## monoclinic ZnGaInO4 (space group P2/m, no. 10), Ga-site Tc, chemically ordered cations, lowest-energy relaxed structure in each charge state
r²SCAN results
remark: not checked against measurements
ΔV_rel (q = +2, EF = EV): 10.4 Å^3
ΔV_rel (q = +2, EF = EC): 16.7 Å^3

## amorphous Ga-Zn-O with Ga:Zn = 1:2, O atom (bonded to 4 Zn; 3.67 Å from the defect) at interstitial H (charge -1; as a hydroxyl; nearest metals Zn at 2.4 Å, Ga at 2.5 Å, Zn at 2.5 Å, Zn at 2.5 Å and Ga at 3.0 Å)
r²SCAN results
remark: not checked against measurements; a learned potential made the glass; metals trap two of the electrons, and in HSE06 such forms are almost never as stable as charge +1; without the cell's charged background, about 0.2 eV higher per unit of positive charge; with the core hole its sign may differ
initial-state O 1s core-level binding energy shift relative to the O average in the defect-free film: -0.09 eV
change in the atom's initial-state O 1s binding energy on introducing the defect: -0.01 eV